Computed values

[r2SCAN] barium gold arsenide (Ba2AuAs) (R-3m): energy relative to the Fm-3m structure = 40.22 meV/atom
[PET-MAD-S 1.6 (machine-learned potential)] gold silicide (Au2Si) (Cmc21): energy relative to the Fm-3m structure = -11.30 meV/atom